Simulation summary

orthorhombic Zn2Ni2Sr in Fddd, orthorhombic was studied in DFT-r2SCAN, where its quadrupole coupling size (Ni) equals 10.7 MHz, its highest NQR line (Ni) equals 5.73 MHz, its field gradient Vzz (Zn) equals 6.49 ×10²¹ V/m², its field gradient's asymmetry (Zn) equals 0.72, its quadrupole coupling size (Zn) equals 19.1 MHz and its highest NQR line (Zn) equals 5.30 MHz.
orthorhombic Ga4Rh3Ni in Fmmm, orthorhombic was studied in DFT-r2SCAN, where its quadrupole coupling size (Ga) equals 8.39 MHz and its highest NQR line (Ga) equals 4.19 MHz.
Within r2SCAN+rVV10, MgPuBr6 in P-31m is found to have a quadrupole coupling size (Br) of 114 MHz and a highest NQR line (Br) of 61.7 MHz.
C13H14BrNO4 in C2 was studied in r2SCAN+rVV10, where its quadrupole coupling size (Br) equals 551 MHz and its highest NQR line (Br) equals 276 MHz.
Within DFT-r2SCAN, ScHfAg2Sn2 in P3m1 is found to have a quadrupole coupling size (Hf) of 1256 MHz and a highest NQR line (Hf) of 269 MHz.
Within r2SCAN+U+rVV10, monoclinic Fe2NaRbCl6 in C2/c, monoclinic is found to have a quadrupole coupling size (Na) of 0.515 MHz, a highest NQR line (Na) of 0.281 MHz, a field gradient Vzz (Fe) of 16.4 ×10²¹ V/m² and a field gradient's asymmetry (Fe) of 0.24.
ZrTiSi in P4/nmm was studied in DFT-r2SCAN, where its quadrupole coupling size (Ti) equals 11.2 MHz, its highest NQR line (Ti) equals 2.38 MHz, its field gradient Vzz (Si) equals -0.60 ×10²¹ V/m² and its field gradient's asymmetry (Si) equals 0.49.
Within r2SCAN+U, monoclinic NH5VBP2O9 in P2_1/c, monoclinic is found to have a quadrupole coupling size (V) of 10.4 MHz, a highest NQR line (V) of 2.22 MHz, a field gradient Vzz (B) of -0.25 ×10²¹ V/m², a field gradient's asymmetry (B) of 0.39, a quadrupole coupling size (B) of 0.243 MHz and a highest NQR line (B) of 0.124 MHz.
monoclinic MnBaKCl5 in C2/c, monoclinic was studied in r2SCAN+U+rVV10, where its quadrupole coupling size (Ba) equals 55.8 MHz, its highest NQR line (Ba) equals 29.9 MHz, its field gradient Vzz (Mn) equals 1.25 ×10²¹ V/m², its field gradient's asymmetry (Mn) equals 0.64, its quadrupole coupling size (Mn) equals 10.0 MHz and its highest NQR line (Mn) equals 2.81 MHz.
tetragonal Ru2MgB2 in P4/mbm, tetragonal was studied in DFT-r2SCAN, where its quadrupole coupling size (Ru) equals 44.1 MHz, its highest NQR line (Ru) equals 13.2 MHz, its field gradient Vzz (B) equals 0.21 ×10²¹ V/m², its field gradient's asymmetry (B) equals 0.92, its quadrupole coupling size (B) equals 0.203 MHz and its highest NQR line (B) equals 0.115 MHz.
PrCo2B2 in I4/mmm was studied in DFT-r2SCAN, where its quadrupole coupling size (B) equals 0.922 MHz and its highest NQR line (B) equals 0.461 MHz.
Within DFT-r2SCAN, monoclinic Ga2RuMg8 in C2/m, monoclinic is found to have a quadrupole coupling size (Ga) of 21.2 MHz and a highest NQR line (Ga) of 11.2 MHz.
Within DFT-r2SCAN, rhombohedral lithium osmate in R-3c, rhombohedral is found to have a quadrupole coupling size (O) of 5.29 MHz and a highest NQR line (O) of 1.57 MHz.
monoclinic WVSr2O6 in C2/m, monoclinic was studied in r2SCAN+U, where its quadrupole coupling size (V) equals 7.48 MHz, its highest NQR line (V) equals 1.59 MHz, its field gradient Vzz (W) equals -3.10 ×10²¹ V/m² and its field gradient's asymmetry (W) equals 0.76.
Within DFT-r2SCAN, monoclinic CaBePO4F in P2_1/c, monoclinic is found to have a quadrupole coupling size (Be) of 0.204 MHz, a highest NQR line (Be) of 0.116 MHz, a field gradient Vzz (P) of -2.12 ×10²¹ V/m², a field gradient's asymmetry (P) of 0.55, a field gradient Vzz (F) of 5.24 ×10²¹ V/m² and a field gradient's asymmetry (F) of 0.88.
tetragonal CuNi3La2Ge4 in P-4m2, tetragonal was studied in DFT-r2SCAN, where its quadrupole coupling size (Cu) equals 0.742 MHz and its highest NQR line (Cu) equals 0.371 MHz.
Within r2SCAN+rVV10, RbAuI2Cl2 in P21/c is found to have a quadrupole coupling size (I) of 1412 MHz, a highest NQR line (I) of 422 MHz, a field gradient Vzz (Cl) of 27.8 ×10²¹ V/m², a field gradient's asymmetry (Cl) of 0.12, a quadrupole coupling size (Cl) of 54.9 MHz and a highest NQR line (Cl) of 27.5 MHz.
Within DFT-r2SCAN, monoclinic TiZrN in C2/m, monoclinic is found to have a quadrupole coupling size (Ti) of 3.05 MHz, a highest NQR line (Ti) of 0.585 MHz, a field gradient Vzz (N) of -0.36 ×10²¹ V/m², a field gradient's asymmetry (N) of 0.27, a quadrupole coupling size (N) of 0.178 MHz and a highest NQR line (N) of 0.145 MHz.
Within r2SCAN+rVV10, monoclinic InBeCsI4 in P2_1/m, monoclinic is found to have a quadrupole coupling size (Be) of 0.052 MHz, a highest NQR line (Be) of 0.027 MHz, a field gradient Vzz (In) of 3.90 ×10²¹ V/m², a field gradient's asymmetry (In) of 0.12, a quadrupole coupling size (In) of 72.8 MHz and a highest NQR line (In) of 12.1 MHz.
Ca2Ni6AlSi in R-3 was studied in DFT-r2SCAN, where its quadrupole coupling size (Ni) equals 12.7 MHz, its highest NQR line (Ni) equals 6.89 MHz, its field gradient Vzz (Al) equals -4.17 ×10²¹ V/m², its field gradient's asymmetry (Al) equals 0.00, its quadrupole coupling size (Al) equals 14.8 MHz and its highest NQR line (Al) equals 4.44 MHz.
tetragonal Ir3Hf2Mg in P4/mmm, tetragonal was studied in DFT-r2SCAN, where its quadrupole coupling size (Hf) equals 88.6 MHz and its highest NQR line (Hf) equals 19.0 MHz.
Within DFT-r2SCAN, orthorhombic GaCo2Mn2Ge in Pmc2_1, orthorhombic is found to have a quadrupole coupling size (Ge) of 41.2 MHz and a highest NQR line (Ge) of 6.81 MHz.
Within r2SCAN+rVV10, Rb2HfS3 in Cmcm is found to have a quadrupole coupling size (Hf) of 720 MHz and a highest NQR line (Hf) of 147 MHz.
Nb2Mn3Si in P63/mmc was studied in DFT-r2SCAN, where its quadrupole coupling size (Mn) equals 33.4 MHz, its highest NQR line (Mn) equals 9.78 MHz, its field gradient Vzz (Si) equals -3.14 ×10²¹ V/m² and its field gradient's asymmetry (Si) equals 0.00.